{"formula": "O₃ on wurtzite ZnO(0001) fluorinated with 5.6 nm⁻² bridging F", "case": "associative (non-dissociative) adsorption at 0.92 nm⁻²", "xc": "r2SCAN+rVV10", "remark": "the gap nearly closes, so it's sensitive to the cell and method; the slab has an unscreened polarization field; a bond of the surface opens", "shortest interfacial O-Zn bond, adsorbate O to substrate Zn [angstrom]": 2.04, "largest change in O-O bond length on adsorption [angstrom]": 0.108}